Simulation summary

Task: estimate the GLLB-SC result for trigonal HgCd$_2$Zn$_3$Te$_6$ (P3m1).
Answer: hole mass (harmonic mean over directions) 0.180 m_e